formula  symmetry  system  functional  remark  result
O-terminated TiN(111) (1 ML of O on the sites of the next N layer, with H on one third of the O atoms)  -  C atom (in C3H9Si; bonded to 3 H and Si; one of 3 alike) of the adsorbed product of the step O-H* + SiMe3(NMe2) → O-SiMe3* + HNMe2, adsorbed at a surface density of 1.08 × 10¹⁴ per cm²  r²SCAN ΔSCF on r²SCAN+rVV10 geometries  its lab check passed, but had no case like this; an idealized termination; the product may have lower forms; the hole is probably overscreened in this small cell  binding energy Eb of the carbon 1s level with respect to the Fermi energy after calibration to one experimental line 284.44 eV
gas-phase dissociation Ni(CO)2(thf) → Ni(CO)2 + THF  -  thf: tetrahydrofuran  PBE0-D3(BJ)//ωB97X-D3(BJ)  not checked against measurements  dissociation energy at 0 K 0.73 eV
free-standing (100) film of 5 cation layers cut from body-centred tetragonal (P42/mnm) ZnO  -  clean slab, indexed to a 5.5 × 5.5 × 3.3 Å bulk cell  r²SCAN+rVV10  not checked against measurements  effective coordination number (ECN) in cation layer 1 from the surface, top and bottom averaged 3.4; effective coordination number (ECN) in cation layer 2 from the surface, top and bottom averaged 3.9; effective coordination number (ECN) in cation layer 3 from the surface, top and bottom averaged 3.9
SF₄ on unpassivated, bare Co(0001)  -  molecular adsorbate, areal density 1.19 nm⁻²  rev-vdW-DF2  the same calculation in r2SCAN+rVV10 missed its lab check; at best metastable, as a reacted form is lower in r2SCAN+rVV10  E_ads (negative for stable adsorption) -0.90 eV
gas-phase dissociative ionization e⁻ + AsH2(tBu) → AsH(tBu)⁺ (rearranged) + H + 2 e⁻  -  -  B2GP-PLYP-D3(BJ)//ωB97X-D3(BJ)  not checked against measurements  Eth (thermochemical, 0 K) 10.72 eV
amorphous oxide of In and Zn in the atomic ratio 2:1  -  O atom (bonded to 3 In; 2.72 Å from the defect) at an O vacancy holding two H (charge +2; as one H on metal and a hydroxyl; the missing O was bonded to 4 In; nearest metals In at 2.1 Å, In at 2.2 Å, In at 2.7 Å, In at 3.1 Å and In at 3.5 Å)  DFT (r2SCAN)  not checked against measurements; a learned potential made the glass; without the cell's charged background, about 0.2 eV higher per unit of positive charge; with the core hole its sign may differ  initial-state chemical shift of the O 1s binding energy from its mean in the defect-free film 0.04 eV; initial-state oxygen 1s core-electron binding energy minus that of the same atom without the defect 0.23 eV
Ni_6/hydroxylated α-Al₂O₃(0001) with 15.3 μ-OH per nm²  -  most stable configuration found, no reaction with the surface  rev-vdW-DF2  the same calculation in r2SCAN+rVV10 missed its lab check; may include a change of the surface itself; the program warned about an electronic state; a cluster changed between flat and heaped in this method; the flat form isn't level  binding energy of one atom to the rest of the adsorbed cluster, relative to an isolated adatom (positive if bound) 2.17 eV
the gas-phase dissociative electron attachment e⁻ + SnOCl2 → SnCl2 + O⁻  -  -  PBE0-D3(BJ)//ωB97X-D3(BJ)  not checked against measurements  Eth (thermochemical, 0 K) 0.81 eV
AuMg₃  P6₃cm  after r2SCAN structural relaxation  DFT-PBEsol  -  areal ballistic conductance for transport normal to the (0001) plane 0.411 ×10¹⁵ S/m²; areal ballistic conductance for transport normal to the (101̄0) plane 0.487 ×10¹⁵ S/m²; areal ballistic conductance for transport normal to the (112̄0) plane 0.501 ×10¹⁵ S/m²; areal ballistic conductance for transport normal to the (101̄1) plane 0.475 ×10¹⁵ S/m²
hydroxylated monoclinic ZrO₂ (1̄11) surface with a bridging OH density of 4.5 nm⁻²  -  reaction C2H5O* → C2H4 + O* + H* at a full inhibitor layer of ethanol (bound by EtOH + OH* → C2H5O* + H2O; 4.5 per nm²), cell footprint 1.33 nm²  transition-state theory on r²SCAN+rVV10  this method missed its lab check on layers' densities and losses  log10 of the site-normalized net reaction rate in s⁻¹ at 150 °C, with competing channels neglected -6.8; log10 of the site-normalized net reaction rate in s⁻¹ at 250 °C, with competing channels neglected -3.0; log10 of the site-normalized net reaction rate in s⁻¹ at 350 °C, with competing channels neglected -0.5; log10 of the site-normalized net reaction rate in s⁻¹ at 450 °C, with competing channels neglected 1.4
scandium-doped Hf₀.₅Zr₀.₅O₂, monoclinic P21/c polymorph, 12.5% cation-site substitution, 3.12% of O sites vacant as compensation  -  fully relaxed, single Hf₁₄Zr₁₄Sc₄O₆₂ SQS  DFT-PBEsol  -  mean static dielectric constant at fixed strain 18.8; lowest principal static κ at fixed strain 16.1; intermediate principal static κ at fixed strain 19.6; highest principal static relative permittivity at constant strain 20.6
layered hexagonal (held flat) AlN with Ca on 8.33% of the cation sites and Ti on 8.33% of the cation sites  -  stress-free, one quasi-random Al40Ca4Ti4N48 cell  DFT (LDA)  not checked against measurements  lattice parameter a 3.345 angstrom; cell parameter c 4.182 angstrom
F_i in the Ru(0001)-electrode/amorphous SiO₂/Ru(0001)-electrode stack with 1.1 nm⁻² of excess O  -  interface #1, 1.7 Å from the electrode's outermost atomic layer, 10.5×10¹³/cm²  DFT (r2SCAN)  one site in one model  defect-to-electrode electron transfer (Bader charge analysis) -0.65; length of the shortest bond formed by the F atom, with Ru 2.25 angstrom; Bader charge of the F atom -0.68 e
Cl_O in an amorphous-SiO₂ stack between TaN(001) electrodes carrying 4.0×10¹⁴ additional O per cm²  -  mixed Si/Ta site (1 Si, 1 Ta), 2.5 Å from the electrode's outermost plane at interface 1, 8.0×10¹³ cm⁻²  DFT-PBEsol  one site in one model; not checked against measurements  ΔEf at the gate-electrode Fermi level, Cl₂ and O₂ molecules as references 2.58 eV
tungsten  -  Va_W-mediated Ti_W diffusion, path: the lowest for long-range travel  DFT (r2SCAN)  a rival form or path lies close; the same calculation in PBEsol missed its lab check  migration volume (positive if pressure raises the barrier) 1.2 Å^3; rate of change of the diffusion barrier with equibiaxial tensile strain in the (110) plane, lowest value over orientations -87 meV/%; biaxial strain sensitivity of the activation energy for migration, (110) plane, tension positive, signed maximum over orientations 33 meV/%; smallest signed change in migration barrier per unit tensile strain over all orientations, uniaxial stress along [100] -15 meV/%; maximum strain derivative of the migration barrier over orientations, uniaxial stress along [100] (tensile strain positive) -4 meV/%
ordered Hf₀.₅Zr₀.₅O₂  Pc  Mgᵢ center, chemically ordered alloy, most stable configuration on the diffusion path  hybrid DFT (HSE06)  a rival form or path lies close; not checked against measurements  relaxation volume for q = +2, EF at the VBM 16.3 Å^3; relaxation volume in charge state +2 with the Fermi level at the conduction band minimum 19.8 Å^3
SiGe (space group F-43m) doped with 7.3×10²⁰ cm⁻³ Al occupying 3.12% of the Si sublattice  -  periodically doped ordered alloy, neutral impurities, r2SCAN cell parameters from before doping, excluding SOC  HSE06 on r²SCAN geometries  not checked against measurements  impurity scattering potential for holes (rms matrix element times cell volume) at q = 0.57 Å⁻¹ and 0.34 eV from the valence band edge 67 eV Å³
gas-phase reaction GeH2(PH3) → GeH2 + PH3  -  -  PBE0-D3(BJ)  not checked against measurements  bond strength as the dissociation enthalpy at T = 298 K 100.0 kJ mol⁻¹; reaction entropy at 298 K and 1 bar 132 J/(mol K)
HCHO* dissociation to CH₂* + O* on Si-terminated PtSi(011) (cell axes ordered b < a < c)  -  -  rev-vdW-DF2  -  C–O distance in the transition state, breaking bond 2.35 angstrom; abs(ν_imag) at the TS, rigid slab 269 cm-1; net Bader charge of the adsorbate at the transition state -1.82 e; E_ZPE(TS) − E_ZPE(IS) -0.11 eV
the product complex of the gas-phase ligand exchange NbF5 + SiH(CH3)3 → NbHF4 + SiF(CH3)3  -  singlet  ωB97X-D3(BJ)  -  Si-F bond distance (bond that forms during the reaction) 1.67 angstrom; bond order (Mayer) of the Si–F bond formed on going from reactants to products 0.79
the reaction Ti(CH3CH(CH3)O)3* → Ti(CH3CH(CH3)O)2* + CH3CH(CH3)O* on Si-terminated C49-TiSi2(021) (axes a < c < b)  -  -  harmonic transition-state theory on optB88-vdW//rev-vdW-DF2  the same calculation in rev-vdW-DF2 missed its lab check on barriers  log10(kf/s⁻¹) at 200 °C 8.0; log10(kf/s⁻¹) at 300 °C 8.8; log10(kf/s⁻¹) at 400 °C 9.3
α-arsenic triselenide  -  Tiᵢ center  r²SCAN+rVV10 with HSE06 band edges  a lower state may be missing; less sure for a partly filled d or f shell  ε(+3/+2) − Ev 0.48 eV; Ec − ε(+3/+2) 1.51 eV; ε(+2/0) − Ev 0.81 eV; Ec − ε(+2/0) 1.19 eV; ε(0/−2) − Ev 1.50 eV; Ec − ε(0/−2) 0.50 eV
gas-phase dissociative electron attachment e⁻ + Cu(acac) → Cu + acac⁻  -  acac: acetylacetonato  PBE0-D3(BJ)//ωB97X-D3(BJ)  not checked against measurements  Eth (thermochemical, 0 K) 0.55 eV
CH₃NH adsorbed on Al-terminated theta-CuAl₂(001)  -  -  RPBE//rev-vdW-DF2  the same calculation in rev-vdW-DF2 missed its lab check  E_f [CH₄(g)/NH₃(g)/H₂(g) reference] 0.41 eV